Simulation summary

| formula | symmetry | functional | electronic density of states near the Fermi level (within about 0.4 eV) [states/eV per atom] |
|---|---|---|---|
| SiGe₂C | P-4m2 | GFN1-xTB (tight binding) | 0.125 |
| Hf₂TiNbN₄ | P2/m | r2SCAN | 0.364 |